Simulation summary

Within TASK, VNbO5 (P4/nmm) is found to have a strong-absorption onset (α = 10 μm⁻¹) of 3.462 eV, an optical reflectance for 589 nm light of 15.48 %, a n at 589 nm of 2.297, an extinction coefficient at 589 nm of 0.000, a n at 193 nm of 2.134 and an extinction coefficient at 193 nm of 1.277.
Within MACE-MPA-0 (machine-learned potential), SnAgRhZr (F-43m, #216) is found to have a minimum optical phonon frequency ω_min at the Γ point (imaginary modes negative) of 76.78 1/cm.
Within DFT-PBEsol, SnCd2SiAs4 (Fmm2, #42) is found to have a theoretical band-gap energy of 0.00 eV.
SeO3 (Cmcm, #63) (under 2 GPa pressure) was studied in r2SCAN+D3(BJ) (remark: doubtful), where its reciprocal of the direction-averaged inverse hole effective mass equals 2.488 m0.